Calculated properties

Nb₂TeSSe₂, 2D form
functional: PBE
N(E) within ~0.4 eV of E_F: 0.532 states/eV per atom

tetragonal Hf₅CP₄ (space group I4/m)
functional: PBE
N(E) within ~0.4 eV of E_F: 0.361 states/eV per atom

Fe2P-type Pt₂Ge
functional: r²SCAN
N(E) within ~0.4 eV of E_F: 0.209 states/eV per atom

cubic Ba₂CaIrO₆ (space group Fm3̄m), Ru_Ir defect, 1 out of 4
functional: PBE
remark: not the ground state; doubtful
N(E) within ~0.4 eV of E_F: 0.354 states/eV per atom
degree of spin polarisation around E_F: 24.91 %
net spin magnetization integrated over the cell: 10.37 μB
max. atomic spin moment m_s: 1.412 μB

hexagonal Zr₃O (space group P6₃22), neutral V_O defect, 24-atom supercell
functional: LDA
N(E) within ~0.4 eV of E_F: 0.768 states/eV per atom

orthorhombic Si₄C₃Ge (space group Amm2)
functional: optB86b-vdW
N(E) within ~0.4 eV of E_F: 0.107 states/eV per atom

cubic Laves phase ZrW₂
functional: revTPSS
N(E) within ~0.4 eV of E_F: 0.489 states/eV per atom

orthorhombic ScTaB₄ (space group Pmmm), Hf_Sc defect, 1 out of 4
functional: RPBE
N(E) within ~0.4 eV of E_F: 0.145 states/eV per atom